First-principles data

## TiNbCSi (R3m, rhombohedral)
PBE results
a-axis lattice constant: 3.082 angstrom
length of lattice vector c: 19.95 angstrom
density: 5.492 g cm⁻³
avg. NN distance rNN: 2.290 angstrom
shortest Nb nearest-neighbour distance: 2.190 angstrom
longest center-to-vertex distance in the Nb coordination polyhedron: 2.190 angstrom

## HfNbCN (P4/mmm, tetragonal)
PBEsol results
density: 10.97 g cm⁻³
avg. NN distance rNN: 2.224 angstrom
a-axis lattice constant: 3.182 angstrom
length of lattice vector c: 4.447 angstrom
average distance from the Hf site to its 6 nearest neighbors: 2.241 angstrom

## FeSbTe4 (P2/m, monoclinic)
rev-vdW-DF2 results
density: 7.140 g cm⁻³
avg. NN distance rNN: 2.651 angstrom
a-axis lattice constant: 5.535 angstrom
lattice parameter b: 3.927 angstrom
length of lattice vector c: 7.382 angstrom
lattice angle β of the conventional cell: 94.36 deg

## Co3Fe (Pm-3m, cubic)
PBEsol results
magnetic moment: 1.89 μB/atom

## LaBiAl2O6 (P4/nbm, tetragonal)
PBE+D3 results
remark: doubtful: it includes the strain energy of another functional's geometry
ΔE vs. I-42m order: 3.925 meV per atom

## LiInHf2O6 (Pmm2, orthorhombic), at 3 gigapascals
PBEsol results
a-axis lattice constant: 3.521 angstrom
lattice parameter b: 7.916 angstrom
length of lattice vector c: 4.859 angstrom
density: 7.048 g cm⁻³
avg. NN distance rNN: 1.994 angstrom
shortest O nearest-neighbour distance: 1.935 angstrom

## chalcopyrite AgInS2 (I-42d), -3% biaxial strain in the (110) plane, other dimensions held
PBEsol results
computed Eg^dir: 0.324 eV
lab value: unstrained AgInS2 (chalcopyrite, I-42d): band gap 1.87 eV (direct)

## anatase-type SnO2 (I41/amd)
PBE results
static k value: 10.0
lab value: SnO2 (P42/mnm): static permittivity 9 (ceramic)

## CoS2O5 (C2/c, monoclinic)
PBE+U results
a-axis lattice constant: 7.658 angstrom
lattice parameter b: 10.37 angstrom
length of lattice vector c: 6.091 angstrom
lattice angle β of the conventional cell: 117.7 deg

## Ge3Si3N8 (Pm)
optB88-vdW results
computed Eg^dir: 3.037 eV

## spinel copper cobalt sulfide, at 1.5 gigapascals
PBEsol results
a-axis lattice constant: 9.315 angstrom
density: 5.090 g cm⁻³
avg. NN distance rNN: 2.218 angstrom
average distance from the Co site to its 6 nearest neighbors: 2.218 angstrom
lab value: CuCo2S4 (carrollite, Fd-3m) at ambient pressure: density 4.83 g/cm³ (calculated from X-ray cell); CuCo2S4 (spinel, Fd-3m) at ambient pressure: a = 9.461 Å

## ZrMoS4 (P-6m2), -0.8% biaxial strain in the (0001) plane
LDA results
strain energy per atom: 2.014 meV per atom
mean in-plane normal stress in the tension-positive convention: -2.001 GPa